Computed values

Fe3Al5 in P4/mmm, (110) surface, 8.3 Å film / GGA-PBEsol / density of states within about 0.2 eV of the Fermi energy: 0.708 states/eV per atom / degree of spin polarisation around E_F: -52.36 % / largest local spin magnetic moment μ_spin: 1.732 μ_B
Ta2AuAl, (110) film, about 8 Å thick, with Ga for the outermost Al / SG4 / density of states within about 0.2 eV of the Fermi energy: 0.800 states/eV per atom
monoclinic Ta6Nb5 in No. 12, (100)-oriented surface, 17.6 Å film / vdW-DF2 / density of states within about 0.2 eV of the Fermi energy: 1.329 states/eV per atom
tetragonal HfNiGe2 in No. 129 / BLYP / density of states within about 0.2 eV of the Fermi energy: 0.576 states/eV per atom
tetragonal FeCoSn4 in No. 97, (100)-oriented surface, 6.3 Å film / HSE / density of states within about 0.2 eV of the Fermi energy: 0.339 states/eV per atom / degree of spin polarisation around E_F: -18.74 % / largest local spin magnetic moment μ_spin: 2.740 μ_B
tetragonal Ge2C in No. 141, (110)-oriented surface, 14.7 Å film / r²SCAN+rVV10 / density of states within about 0.2 eV of the Fermi energy: 0.204 states/eV per atom
tetragonal Ir2ZnGa in No. 123 / vdW-DF-C09 / density of states within about 0.2 eV of the Fermi energy: 0.213 states/eV per atom / average Fermi velocity: 10.08 10⁵ m/s
HfNb2IrO8 in Cmmm, (010) surface, 10.2 Å film / HSE (remark: doubtful: the run may have ended in a false, metastable or unconverged electronic or spin state) / density of states within about 0.2 eV of the Fermi energy: 0.156 states/eV per atom
tetragonal CoNi2Zn in No. 139 / r²SCAN+rVV10 / density of states within about 0.2 eV of the Fermi energy: 0.844 states/eV per atom / average Fermi velocity: 2.825 10⁵ m/s / degree of spin polarisation around E_F: -68.47 % / largest local spin magnetic moment μ_spin: 1.981 μ_B
YBiSe in P4/nmm, (100) surface, 10.6 Å film / AM05 (remark: doubtful) / density of states within about 0.2 eV of the Fermi energy: 0.391 states/eV per atom
trigonal Ga3AlP2Sb2 in No. 156 / GGA-PBEsol / density of states within about 0.2 eV of the Fermi energy: 0.050 states/eV per atom / G_VRH: 35.01 GPa / Young's modulus (Voigt–Reuss–Hill average): 88.58 GPa / elastic constant C11: 110.2 GPa / elastic constant C12: 41.65 GPa / elastic constant C13: 29.80 GPa
rhombohedral Ba3Au in No. 166, (11-20)-oriented surface, 9.2 Å film / MVS / density of states within about 0.2 eV of the Fermi energy: 1.414 states/eV per atom
Co4Al5Si in C2/m, (010) surface, 7.9 Å film / HSE / density of states within about 0.2 eV of the Fermi energy: 0.462 states/eV per atom
monoclinic SrN in No. 12, (001)-oriented surface, 13.3 Å film / optB88-vdW / density of states within about 0.2 eV of the Fermi energy: 0.635 states/eV per atom
MgHfBi, (100) film, about 11 Å thick ({110} on the underlying tetragonal axes) / LDA / density of states within about 0.2 eV of the Fermi energy: 0.478 states/eV per atom
tetragonal HfZrBi in No. 107, (110)-oriented surface, 7.9 Å film / HSE / density of states within about 0.2 eV of the Fermi energy: 0.827 states/eV per atom